Computed values

With r2SCAN with HSE06 band edges, we obtain for Ti on Zn's site in Zn4SeS3 in P-43m (an ordered alloy) (remark: this method missed its lab check on levels) a zero phonon line (hole capture at charge 0) of 1.80 eV, a relaxation energy (hole capture at charge 0) of 0.37 eV, a mean phonon energy (hole capture at charge 0) of 34 meV, a lower bound on the Huang Rhys factor (hole capture at charge 0) of 11.0, a classical barrier to nonradiative capture (hole capture at charge 0) of 1.39 eV and an emission width at 300 K (hole capture at charge 0) of 0.35 eV. With HSE06, we obtain for interstitial Ru in Ga7AlAs8 in F-43m (an ordered alloy) (remark: a lower state may be missing; this method missed its lab check on levels) a zero phonon line (electron capture at charge +1) of 0.83 eV, a relaxation energy (electron capture at charge +1) of 0.15 eV, a mean phonon energy (electron capture at charge +1) of 24 meV, a lower bound on the Huang Rhys factor (electron capture at charge +1) of 6.2, a classical barrier to nonradiative capture (electron capture at charge +1) of 0.80 eV and an emission peak if radiative (electron capture at charge +1) of 0.69 eV. Calculations on the point defect Pb(Zn) in zincblende ZnSe in F-43m with DD-RSH-CAM yield a zero phonon line (electron capture at charge +1) of 1.74 eV, a relaxation energy (electron capture at charge +1) of 0.36 eV, a mean phonon energy (electron capture at charge +1) of 23 meV, a lower bound on the Huang Rhys factor (electron capture at charge +1) of 15.8, a classical barrier to nonradiative capture (electron capture at charge +1) of 1.36 eV and an emission peak if radiative (electron capture at charge +1) of 1.39 eV. Calculations on the point defect Mo(Si) in tetragonal ZrSiO4 in I41/amd with DD-RSH-CAM yield a zero phonon line (hole capture at charge 0) of 4.34 eV, a relaxation energy (hole capture at charge 0) of 1.14 eV, a mean phonon energy (hole capture at charge 0) of 97 meV, a lower bound on the Huang Rhys factor (hole capture at charge 0) of 11.8, a classical barrier to nonradiative capture (hole capture at charge 0) of 2.24 eV and an emission peak if radiative (hole capture at charge 0) of 3.20 eV. Calculations on Pt on Sc's site in ScAl7N8 in Cm (an ordered alloy) with DD-RSH-CAM yield a zero phonon line (hole capture at charge -1) of 3.57 eV, a relaxation energy (hole capture at charge -1) of 0.80 eV, a mean phonon energy (hole capture at charge -1) of 63 meV, a lower bound on the Huang Rhys factor (hole capture at charge -1) of 12.7, a classical barrier to nonradiative capture (hole capture at charge -1) of 2.40 eV and an emission peak if radiative (hole capture at charge -1) of 2.77 eV. With HSE06, we obtain for Cu on Hf's site in HfZrO4 in Cmmm (remark: this method missed its lab check on levels) a zero phonon line (hole capture at charge -3) of 3.77 eV, a relaxation energy (hole capture at charge -3) of 1.08 eV, a mean phonon energy (hole capture at charge -3) of 70 meV, a lower bound on the Huang Rhys factor (hole capture at charge -3) of 15.4, a classical barrier to nonradiative capture (hole capture at charge -3) of 1.69 eV and an emission peak if radiative (hole capture at charge -3) of 2.70 eV. With HSE06, we obtain for the point defect Pt(Ba) in tetragonal BaTiO3 (remark: the perfect host is probably unstable at 0 K) a zero phonon line (electron capture at charge +1) of 2.04 eV, a relaxation energy (electron capture at charge +1) of 1.12 eV, a mean phonon energy (electron capture at charge +1) of 69 meV, a lower bound on the Huang Rhys factor (electron capture at charge +1) of 16.2, a classical barrier to nonradiative capture (electron capture at charge +1) of 0.19 eV and an emission peak if radiative (electron capture at charge +1) of 0.92 eV. Calculations on Ni on Y's site in YAG (Y3Al5O12) in Ia-3d with DD-RSH-CAM (remark: this method missed its lab check on levels) yield a zero phonon line (electron capture at charge 0) of 5.53 eV, a relaxation energy (electron capture at charge 0) of 1.61 eV, a mean phonon energy (electron capture at charge 0) of 66 meV, a lower bound on the Huang Rhys factor (electron capture at charge 0) of 24.6, a classical barrier to nonradiative capture (electron capture at charge 0) of 2.37 eV and an emission peak if radiative (electron capture at charge 0) of 3.91 eV. Calculations on the point defect Ba(In) in tetragonal InAlP2 in P-4m2 with HSE06 (remark: a charge may not be stable; not checked against measurements) yield a zero phonon line (electron capture at charge 0) of 1.61 eV, a relaxation energy (electron capture at charge 0) of 0.29 eV, a mean phonon energy (electron capture at charge 0) of 26 meV, a lower bound on the Huang Rhys factor (electron capture at charge 0) of 11.4, a classical barrier to nonradiative capture (electron capture at charge 0) of 1.49 eV and an emission peak if radiative (electron capture at charge 0) of 1.32 eV. Calculations on Re on In's site in InAl3As4 in P-43m (an ordered alloy) with r2SCAN with HSE06 band edges yield a zero phonon line (electron capture at charge +1) of 1.38 eV, a relaxation energy (electron capture at charge +1) of 0.11 eV and an emission width at 300 K (electron capture at charge +1) of 0.18 eV. Calculations on Re on Al's site in Al8SbAs7 in F-43m (an ordered alloy, on the 16e site with 3 As + 1 Sb neighbours at a mean 2.49 Å) with DD-RSH-CAM yield a zero phonon line (electron capture at charge +1) of 1.09 eV, a relaxation energy (electron capture at charge +1) of 0.09 eV, an emission peak if radiative (electron capture at charge +1) of 1.00 eV and an emission width at 300 K (electron capture at charge +1) of 0.16 eV. With DD-RSH-CAM, we obtain for the point defect Au(Al) in B3 AlSb (remark: may be too deep) a zero phonon line (electron capture at charge -1) of 0.93 eV, a relaxation energy (electron capture at charge -1) of 0.13 eV, a mean phonon energy (electron capture at charge -1) of 32 meV, a lower bound on the Huang Rhys factor (electron capture at charge -1) of 4.1, a classical barrier to nonradiative capture (electron capture at charge -1) of 1.19 eV and an emission peak if radiative (electron capture at charge -1) of 0.80 eV. Calculations on the point defect Zn(C) in orthorhombic Si2CN4 in Aea2 with DD-RSH-CAM yield a zero phonon line (hole capture at charge -2) of 4.17 eV, a relaxation energy (hole capture at charge -2) of 0.91 eV, a mean phonon energy (hole capture at charge -2) of 97 meV, a lower bound on the Huang Rhys factor (hole capture at charge -2) of 9.3, a classical barrier to nonradiative capture (hole capture at charge -2) of 2.93 eV and an emission peak if radiative (hole capture at charge -2) of 3.26 eV.